DFT (PBEsol) run on Ag3Pt5 in R-3m, on the lattice of Pt5Pd3 finished: electronic density of states near the Fermi level (within about 0.2 eV) = 0.702 states/eV per atom
mBEEF run on Nb4Ta3 in I4/mmm, +0.75% biaxial strain in the (110) plane finished: electronic density of states near the Fermi level (within about 0.2 eV) = 1.507 states/eV per atom
SCAN run on CuLaP in P63/mmc, on the lattice of LaRhP (remark: doubtful: the average over energy may be far from the value at the Fermi level itself, and can even change the other way) finished: electronic density of states near the Fermi level (within about 0.2 eV) = 0.712 states/eV per atom
hybrid DFT (HSE06) run on AlNiCo2 in P4/mmm finished: electronic density of states near the Fermi level (within about 0.2 eV) = 0.267 states/eV per atom, spin polarization ratio near the Fermi energy = 2.36 %, maximum local spin moment = 1.990 μ_B
DFT (r2SCAN) run on FeSbS in Pmn21 finished: electronic density of states near the Fermi level (within about 0.2 eV) = 0.170 states/eV per atom, spin polarization ratio near the Fermi energy = 3.05 %, maximum local spin moment = 1.021 μ_B
optB88-vdW run on TiLi in P4/nmm finished: electronic density of states near the Fermi level (within about 0.2 eV) = 0.954 states/eV per atom, mean magnitude of the group velocity on the Fermi surface = 2.604 10⁵ m/s
DFT (r2SCAN) run on VAu4 in I4/mmm, +1.5% biaxial strain in the (001) plane finished: electronic density of states near the Fermi level (within about 0.2 eV) = 0.622 states/eV per atom, E(ε) − E(0) = 2.689 meV atom⁻¹, average in-plane normal stress (+ tensile, − compressive) = 1.793 GPa
DFT (PBEsol) run on Ir2Ru in Immm finished: electronic density of states near the Fermi level (within about 0.2 eV) = 0.857 states/eV per atom, mean magnitude of the group velocity on the Fermi surface = 5.964 10⁵ m/s, isotropic shear modulus μ (Hill approximation) = 253.1 GPa, Young's modulus (Voigt–Reuss–Hill average) = 621.0 GPa, Poisson's ratio (Voigt–Reuss–Hill average) = 0.227, vL (polycrystal) = 6.068 km/s